DFT results

optB88-vdW//rev-vdW-DF2 run on IrCl(CO)₃ on the (111) surface of iridium precovered with 5.8 CO species per nm², surface cell area 1.03 nm² (remark: the same calculation in rev-vdW-DF2 missed its lab check on clean surfaces; the layer rearranges into a higher form than its reference, and a lower one may exist) finished: adsorption energy (negative values indicate binding) = -2.39 eV
RPBE//rev-vdW-DF2 run on AlH(CH3)2 adsorbed on Al/Sc-terminated Al3Sc(111) precovered with 10.3 Sc per nm², 1.16 nm² cell (remark: the same calculation in rev-vdW-DF2 missed its lab check on clean surfaces; the program warned about an electronic state; it may split as it lands) finished: adsorption energy (negative values indicate binding) = -1.97 eV
optB88-vdW//rev-vdW-DF2 run on N₂O on Ru(0001) with 1.9 preadsorbed MeCp ligands per nm², surface cell area 1.59 nm² (remark: the same calculation in rev-vdW-DF2 missed its lab check on clean surfaces) finished: adsorption energy (negative values indicate binding) = -1.40 eV
RPBE-D3//r²SCAN+rVV10 run on H2Se adsorbed on bare monoclinic HfO2(-111), coverage 0.76 per nm², intact (remark: not checked against measurements; at best metastable, as a reacted form is lower in r2SCAN+rVV10) finished: E_ads (negative for stable adsorption) = -0.53 eV
optB88-vdW//rev-vdW-DF2 run on Ni(Me-amd)2 adsorbed on Ni/Si-terminated NiSi(111) precovered with 2.6 N(CH3)2 per nm², 1.54 nm² cell, Me-amd: N,N'-dimethylacetamidinate (remark: the same calculation in rev-vdW-DF2 missed its lab check on clean surfaces; the surface itself rearranges; a bond is so stretched that an adsorbate may be little more than its pieces; the layer rearranges into a higher form than its reference, and a lower one may exist) finished: adsorption energy (negative values indicate binding) = -3.26 eV, adsorption energy difference from the bare surface (positive if weaker) = 1.70 eV
rev-vdW-DF2//r²SCAN+rVV10 run on acetylacetone (enol) adsorbed on Ge(100)-(2×1), with one SH and one H on each dimer, and every SH on the same side of the row, undissociated, 0.78 molecules/nm² (remark: not checked against measurements) finished: E_ads (negative for stable adsorption) = -0.50 eV
RPBE//rev-vdW-DF2 run on Hacac adsorbed on Al/Ru-terminated RuAl(110), Hacac: acetylacetone (enol) (remark: the same calculation in rev-vdW-DF2 missed its lab check) finished: adsorption energy (negative values indicate binding) = 0.03 eV, formation energy (gas-phase references: CH₄, H₂O, H₂) = 6.15 eV
RPBE//rev-vdW-DF2 run on SiH4 adsorbed on Ni-terminated δ-Ni2Si(100) (axes b < a < c) precovered with 13.4 Si per nm², 1.05 nm² cell (remark: the same calculation in rev-vdW-DF2 missed its lab check on clean surfaces) finished: adsorption energy (negative values indicate binding) = 0.15 eV